Simulation summary

## interstitial H near the interface of SiO2 on Si0.5Ge0.5(001) strained to Si, 1.1 Å into the amorphous SiO2 from interface 2, bonded to 1 O at charge +1, bonded to 1 Si at charge -1
TASK results
remark: one site in one model; one charge is only metastable; its rebonding leaves an atom further out short of a bond; the same calculation in HSE06 missed its lab check
transition level above valence band of Si0.5Ge0.5 (+1/0): -0.46 eV